First-principles data

With MS2, we obtain for AlB$_{2}$N$_{3}$ [I-4m2] a mean electron effective mass of 0.43 m_e. With DFT-PBEsol, we obtain for Li$_{3}$AgBr$_{4}$ [Pm-3m] a mean electron effective mass of 0.25 m_e. With DFT (LDA), we obtain for Cu$_{3}$AlRh$_{2}$O$_{6}$ [C2/m] a mean electron effective mass of 0.87 m_e. With DFT-PBEsol, we obtain for YScGa$_{2}$N$_{4}$ [P4mm] (in the unit cell of YScIn$_{2}$N$_{4}$) (remark: doubtful: the gap is so narrow that the bands may be inverted) a mean electron effective mass of 0.12 m_e.